NbW3Te8 [Pm] | LDA | electronic DOS in a window of about ±0.4 eV centered on the Fermi energy: 0.311 states/eV per atom
Mn2Co3Ni3 [P-4m2] | rSCAN | electronic DOS in a window of about ±0.4 eV centered on the Fermi energy: 0.759 states/eV per atom | spin polarisation in the vicinity of the Fermi level: -48.82 % | largest atomic spin magnetic moment: 3.589 Bohr magnetons
KMo2AgC2 [#187], Ag-site Cu, 1-in-4 replacement | PBE | electronic DOS in a window of about ±0.4 eV centered on the Fermi energy: 0.660 states/eV per atom
PtGa [#198], neutral vacant Ga site, 32 atoms/cell | r²SCAN (remark: doubtful) | electronic DOS in a window of about ±0.4 eV centered on the Fermi energy: 0.348 states/eV per atom